{"compound": "cyclo[CCHCH(O)CHCH]* + * → cyclo[CCHCHCHCH]* + O* over Pt(111)", "method": "rev-vdW-DF2", "O-C distance in the transition state (breaking bond) [Å]": 1.88, "magnitude of the transition state's imaginary frequency (rigid slab) [cm-1]": 391, "net Bader charge on the adsorbate in the transition state [e]": -0.49, "zero-point correction to the forward barrier [eV]": -0.07}
{"compound": "the reaction HCOOH* → CHOH* + O* on Ru(0001) precovered with 1.3 cod per nm²", "system": "1.59 nm² cell, cod: 1,5-cyclooctadiene", "method": "rev-vdW-DF2", "O-C distance in the transition state (breaking bond) [Å]": 1.81, "magnitude of the transition state's imaginary frequency (rigid slab) [cm-1]": 281, "net Bader charge on the adsorbate in the transition state [e]": -0.73, "zero-point correction to the forward barrier [eV]": -0.03}